Calculated properties

Calculations on an unsupported 8-cation-layer (001) slab cleaved from ferroelectric o-Hf0.5Zr0.5O2 (Pca21) (polar axis c, Hf and Zr in alternate planes, with 2 × (O replaced by 2 F) on each face per 26 Å² cell, faces named by its polarization as cut) with r2SCAN+rVV10 (remark: not checked against measurements; the film left that phase as it relaxed, and what it became depends on the search) yield an average net cation charge from Bader analysis in cation layer 7, counted from the face with positive bound charge of 2.66 e and an average net cation charge from Bader analysis in cation layer 8, counted from the face with positive bound charge of 2.77 e.